Calculated properties

compound, space group, case, method, remark, binding energy (positive if they attract) (Ti_Hf(0) + v_Hf(-4) → Ti_Hf–v_Hf(-4)) [eV]
monoclinic HfO2, P21/c, Ti on Hf's site next to a vacancy of Hf, r²SCAN, Ti_Hf–v_Hf(-4) may not be converged; Ti_Hf–v_Hf can rearrange into a lower defect; v_Hf(-4) may not be converged, 0.58